When La$_{2}$Pd$_{4}$AlSn [P$\bar{3}$m1, no. 164] is calculated with DFT (r2SCAN), the 400–700 nm absorption cross section per volume of a sphere in water in the small-particle limit is 23 μm²/μm³ and the 700–1350 nm absorption cross section per volume of a sphere in water in the small-particle limit is 7.3 μm²/μm³.
When Ac$_{4}$Bi$_{2}$N$_{2}$S [C2/m, no. 12] is calculated with r2SCAN+rVV10, the 400–700 nm absorption cross section per volume of a sphere in water in the small-particle limit is 6.8 μm²/μm³ and the 700–1350 nm absorption cross section per volume of a sphere in water in the small-particle limit is 2.4 μm²/μm³.
When HfAuZn [P6$_{3}$/mmc, no. 194] is calculated with DFT (r2SCAN), the 400–700 nm absorption cross section per volume of a sphere in water in the small-particle limit is 15 μm²/μm³ and the 700–1350 nm absorption cross section per volume of a sphere in water in the small-particle limit is 5.1 μm²/μm³.
We ran DFT (r2SCAN) on Sc3PdN [Pm-3m] and found that its 400–700 nm absorption cross section per volume of a sphere in water in the small-particle limit is 15 μm²/μm³ and its 700–1350 nm absorption cross section per volume of a sphere in water in the small-particle limit is 11 μm²/μm³.
When Ca$_{3}$InSn$_{2}$ [P4/mmm, no. 123] is calculated with DFT (r2SCAN), the 400–700 nm absorption cross section per volume of a sphere in water in the small-particle limit is 30 μm²/μm³ and the 700–1350 nm absorption cross section per volume of a sphere in water in the small-particle limit is 3.9 μm²/μm³.
We ran DFT (r2SCAN) on MgAg$_{4}$Zn$_{4}$ [I4/mmm, no. 139] and found that its 400–700 nm absorption cross section per volume of a sphere in water in the small-particle limit is 13 μm²/μm³ and its 700–1350 nm absorption cross section per volume of a sphere in water in the small-particle limit is 2.0 μm²/μm³.
When TaAu$_{5}$ [P4/mmm, no. 123] is calculated with DFT (r2SCAN), the 400–700 nm absorption cross section per volume of a sphere in water in the small-particle limit is 21 μm²/μm³ and the 700–1350 nm absorption cross section per volume of a sphere in water in the small-particle limit is 3.4 μm²/μm³.
When LaMgGa2 [Pnma] is calculated with DFT (r2SCAN), the 400–700 nm absorption cross section per volume of a sphere in water in the small-particle limit is 15 μm²/μm³ and the 700–1350 nm absorption cross section per volume of a sphere in water in the small-particle limit is 6.1 μm²/μm³.